Calculated properties

Y3Au3Ag3Al2Ga (space group Imm2)
functional: PBEsol
formation energy: -0.56 eV/atom

CsTiO6I (space group P312), -3% biaxial strain in the (0001) plane, other dimensions held
functional: r2SCAN+D3(BJ)
static dielectric constant: 8.9